{"compound": "c-BN:O (F-43m) with O_N on 6.25% of N sites, 5.3×10²¹ cm⁻³", "system": "neutral dopants in a periodic supercell, undoped r2SCAN lattice parameters, without SOC", "method": "r²SCAN", "remark": "the same calculation in HSE06 missed its lab check", "electron effective mass from the plasma frequency (undoped host, rigid bands, same n) [mₑ]": 0.481, "unscreened ħω_p (undoped host, rigid bands, same electron concentration) [eV]": 3.90}
{"compound": "B-doped Si3Ge (P-4m2, 0.521% of Si sites substituted, 1.9×10²⁰ cm⁻³)", "system": "ordered alloy, periodic array of neutral dopants, site next to 4 Si, undoped r2SCAN lattice, site symmetry -42m, no SOC", "method": "LAK on r2SCAN geometries", "remark": "the same calculation in HSE06 missed its lab check; another form is close in energy, and other methods may prefer it", "Drude effective mass for an equal density of holes in the rigid bands of the undoped host [mₑ]": 0.328, "unscreened intraband plasma energy ħω_p of the dopant-free host with the Fermi level rigidly shifted to the same hole density [eV]": 0.890}
{"compound": "heavily germanium-doped AlSb (F-43m, 1.1×10²¹ dopant atoms/cm³ on 6.25% of the antimony sites)", "system": "without spin-orbit coupling, r2SCAN+rVV10 cell size and shape kept as before doping, periodically spaced neutral dopants", "method": "TASK on r2SCAN geometries", "remark": "the same calculation in HSE06 missed its lab check", "Drude effective mass for an equal density of holes in the rigid bands of the undoped host [mₑ]": 0.435, "unscreened intraband plasma energy ħω_p of the dopant-free host with the Fermi level rigidly shifted to the same hole density [eV]": 1.84}
{"compound": "anatase TiO2 (I41/amd) with W on 3.12% of the Ti sites (9.1×10²⁰ cm⁻³)", "system": "periodic array of neutral dopants, at the undoped r2SCAN lattice, no spin-orbit coupling", "method": "LAK on r2SCAN geometries", "remark": "the same calculation in HSE06 missed its lab check", "electron effective mass from the plasma frequency (undoped host, rigid bands, same n) [mₑ]": 1.14, "unscreened ħω_p (undoped host, rigid bands, same electron concentration) [eV]": 1.49}
{"compound": "heavily tellurium-doped BP (F-43m, 1.3×10²¹ dopant atoms/cm³ on 3.12% of the phosphorus sites)", "system": "neutral dopants in a periodic supercell, undoped r2SCAN lattice parameters, without SOC", "method": "r²SCAN", "remark": "the same calculation in HSE06 missed its lab check", "electron effective mass from the plasma frequency (undoped host, rigid bands, same n) [mₑ]": 0.414, "unscreened ħω_p (undoped host, rigid bands, same electron concentration) [eV]": 2.11}
{"compound": "anatase TiO2 (I41/amd) with Sb/(Sb+Ti) = 1.56% (4.6×10²⁰ cm⁻³)", "system": "neutral dopants in a periodic supercell, undoped r2SCAN lattice parameters, without SOC", "method": "r²SCAN", "remark": "the same calculation in HSE06 missed its lab check", "electron effective mass from the plasma frequency (undoped host, rigid bands, same n) [mₑ]": 0.771, "unscreened ħω_p (undoped host, rigid bands, same electron concentration) [eV]": 0.904}
{"compound": "c-SrTiO3:Ta (Pm-3m) with Ta_Ti on 12.5% of Ti sites, 2.1×10²¹ cm⁻³", "system": "neutral dopants in a periodic supercell, undoped r2SCAN lattice parameters, without SOC", "method": "LAK on r2SCAN geometries", "remark": "the same calculation in HSE06 missed its lab check; forms that distort the whole host were lower", "electron effective mass from the plasma frequency (undoped host, rigid bands, same n) [mₑ]": 0.818, "unscreened ħω_p (undoped host, rigid bands, same electron concentration) [eV]": 1.88}
{"compound": "Mg-doped BAs (F-43m, 5.7×10²⁰ cm⁻³, 1.56% of B sites substituted)", "system": "neutral dopants in a periodic supercell, undoped r2SCAN lattice parameters, without SOC", "method": "r²SCAN", "remark": "the same calculation in HSE06 missed its lab check", "Drude effective mass for an equal density of holes in the rigid bands of the undoped host [mₑ]": 0.327, "unscreened intraband plasma energy ħω_p of the dopant-free host with the Fermi level rigidly shifted to the same hole density [eV]": 1.55}